Computed values

## fluorine incorporated in place of oxygen in a low-density amorphous InGaZnO4 network (mass density 5.53 g/cm³), first shell of the O site before the defect is introduced: Ga at 1.90 Å, In at 2.25, 2.25 and 2.32 Å
DD-PBE0 results
remark: a learned potential made the glass; not checked against measurements; one site in one model; includes a lasting rearrangement of the glass; a lower form of another sort isn't counted
transition level below conduction band (+1/-1): -0.47 eV